First-principles data

## amorphous In-Ga-Zn-O (In:Ga:Zn = 3:1:1), Ga atom (neighbours O at 1.80, 1.82, 1.82 and 1.92 Å; nearest metal In at 2.95 Å), quenched structure 7, no defects
LAK ΔSCF on r²SCAN geometries results
remark: not checked against measurements; a learned potential made the glass
Ga 2p XPS binding energy shift vs. the mean over Ga atoms in the defect-free film: 0.19 eV

## the reactant complex of the gas-phase abstraction Nb(CH3O)5 + CH3 → Nb(CH3O)4(HCHO) + CH4, doublet
PBE0-D3(BJ)//ωB97X-D3(BJ) results
remark: not checked against measurements
298 K enthalpy referenced to the isolated reactants: -7.6 kJ mol⁻¹

## Si–N bond cleavage in Si(CH$_{3}$)(NH$_{2}$)$_{2}$-NHSiH$_{3}$ (a cluster model of SiCN) by H$_{3}$PO$_{4}$ together with H$_{3}$O⁺ in aqueous solution, extra explicit H2O: 3, etchant: 1 mol/L, preassociated, mechanism: associative
ωB97M-V/SMD//B3LYP-D4 results
remark: this method missed its lab check
reactant complex (RC) electronic energy relative to infinitely separated reactants: -124.0 kJ mol⁻¹
electronic energy ΔE of the first TS (formation of the silicon-oxygen bond) with the isolated reactants as zero: -117.8 kJ mol⁻¹
electronic energy ΔE of the first intermediate (an adduct) with the separated reactants as zero: -183.4 kJ mol⁻¹
relative electronic energy of TS2 (H transfer, separated reactants as zero): -136.0 kJ mol⁻¹
ΔE$_{elec}$ of INT2 (adduct) vs. separated reactants: -166.0 kJ mol⁻¹
relative electronic energy of TS3 (Si-N scission, separated reactants set to zero): -132.4 kJ mol⁻¹

## A-La$_{2}$O$_{3}$, point defect Co$_{La}$, overall spin moment 3 μB when the defect charge is -1, 2 μB when it is -2, metastable arrangement when it is -1
DD-r²SCAN results
remark: it has rearranged away from the named sites; a real capture probably passes through an excited state; other motions may carry the capture; the carrier changes its orbital on the way; one vibration describes it poorly; the host also self-traps holes; from an extrapolated curve; such barriers missed their lab check, and real ones can be far lower
Marcus barrier height for hole trapping at the defect with charge -2: 1.36 eV

## gaseous Cr(CO)5(CNMe), name: pentacarbonyl(methyl isocyanide)chromium
PBE0-D3(BJ)//ωB97X-D3(BJ) results
remark: the double hybrid and the other functionals disagree
vertical ionization energy: 7.66 eV

## freestanding HfO$_{2}$ membrane with (101) faces and 8 cation layers, derived from the polar oIII polymorph (Pca2_1), c is the polar axis, O adatoms bound as peroxide, 3 per 36 Å² on each surface
PBEsol on r²SCAN+rVV10 geometries results
remark: not checked against measurements; includes the effect of the field from its faces' net charge; the bare film is only metastable
oxygen adsorption energy E$_{ads}$ per adatom in the peroxo configuration, with respect to the clean film and O$_{2}$ (exothermic if negative): 0.163 eV

## OH adsorbed on chlorinated α-Al2O3(0001), with 5.1 terminal Cl and 5.1 bridging OH per nm², coverage 0.73 × 10¹⁴ cm⁻², molecular state
ωB97M-V//r²SCAN+rVV10 results
remark: not checked against measurements
electronic adsorption energy ΔE$_{ads}$, exothermic negative: -1.06 eV

## Ta(N(CH$_{3}$)$_{2}$)5 + N$_{2}$H$_{4}$ → Ta(N(CH$_{3}$)$_{2}$)4(NH$_{2}$NH) + HN(CH$_{3}$)$_{2}$ (gas phase)
ωB97X-D3(BJ) results
distance between the newly bonded Ta and N atoms in the first product: 2.08 angstrom
first-product Mayer bond order for the newly created Ta–N bond: 1.37
q_Ta (Hirshfeld, product 1): 0.69 e
H-N bond length in the second product (bond formed by the reaction): 1.01 angstrom
Mayer bond order (MBO) of the newly formed H–N bond in the second product: 0.98

## NH$_{2}$* → NH* + H* on the Al-terminated NiAl(100) surface
rev-vdW-DF2 results
remark: not checked against measurements
reaction energy for separately adsorbed reactants and products: 0.34 eV

## reaction Ni(tmeda)Cl2* → NiCl2* + tmeda* on Ni/Si-terminated NiSi(111) precovered with 7.8 Ni per nm², 1.54 nm² cell, tmeda: tetramethylethylenediamine
rev-vdW-DF2 results
remark: this method missed its lab check on clean surfaces' barriers; an adsorbed state may be short-lived; it may split as it lands; the path may rise further; only an estimate, as no saddle converged
forward activation barrier from the adsorbed reactant: 0.37 eV

## a regular In-O bond near the interface of Al2O3 on cation-terminated In0.5Ga0.5As(001), 0.5 Å into the amorphous Al2O3 from interface 1, the upper cation-terminated (001) face of In0.5Ga0.5As against Al2O3, total charge 0, reaction: among the atoms of In-O + H2, a step that breaks As-In, As-In, Ga-O, In-O and H-H and forms In-O, In-O, Ga-H and O-H
RPBE results
remark: one path at one site in one model; a more direct path may be much lower; not checked against measurements
forward activation energy: 0.50 eV

## the reactant complex of the gas-phase ligand exchange TiH3Br + BH3 → TiH4 + BH2Br, singlet
PBE0-D3(BJ)//ωB97X-D3(BJ) results
remark: not checked against measurements
298 K enthalpy referenced to the isolated reactants: -261.6 kJ mol⁻¹

## the reaction CF3C(O)CHC(CF2)OH* → CF2C(O)CHC(CF3)O* + H* on Al/Cu-terminated η2-CuAl(001) (axes b < c < a)
harmonic transition-state theory on RPBE//rev-vdW-DF2 results
remark: the surface itself rearranges
base-10 logarithm of the forward reaction rate constant in s⁻¹ at 200 °C: 5.1
base-10 logarithm of the forward reaction rate constant in s⁻¹ at 300 °C: 6.5
base-10 logarithm of the forward reaction rate constant in s⁻¹ at 400 °C: 7.5
base-10 logarithm of the per-site reverse rate constant in s⁻¹ at 300 °C and unit coverages: -4.4

## β-Si3N4(0001) with 6.0 Cl and 6.0 NH per nm², etch step (*N)2(*NH)SiCl + HF(g) + NH3(g) → (*N)(*NH)SiClF + *NH + NH3(g) (HF breaking the Si-N back bond (to *N), with NH3 as the proton's relay), 1.50 nm² cell
r²SCAN+rVV10 results
length of the newly formed Si–F bond in the product: 1.59 angstrom
length of the newly formed N–H bond in the product: 1.02 angstrom

## adsorbate-free m-WO$_{3}$(001), etch step SF6(g) → F (on 1 W) + SF5 (on 1 O) (SF6 breaking its S-F bond), 1.08 nm² surface cell
RPBE//r²SCAN+rVV10 results
remark: not checked against measurements; a lower path may exist
E$_{a}$ from the adsorbed state: 2.83 eV
relative energy of the transition state, with the separated reactants as zero: 3.17 eV
energy barrier for the back reaction: 2.22 eV
overall barrier (largest rise from any state to a later one): 3.17 eV

## amorphous oxide of Ga and Zn in the atomic ratio 5:1, O atom (of a hydroxyl; neighbours Ga at 1.92 Å (which has 4 O), Ga at 1.95 Å (5 O); H at 0.993 Å; 0.99 Å from the defect) at interstitial H (charge +1; as a hydroxyl; nearest metals Ga at 2.3 Å, Ga at 2.4 Å, Ga at 2.7 Å, Ga at 2.9 Å and Ga at 3.0 Å), smeared by 1 eV, energy axis anchored to the peak position measured for ZnO
r²SCAN with a full core hole results
remark: not checked against measurements; a learned potential made the glass
σ$_{peak}$ (O K-edge absorption, 1st of 2 peaks): 0.92 Mb
O K-edge absorption cross section at the 2nd of 2 peaks: 1.52 Mb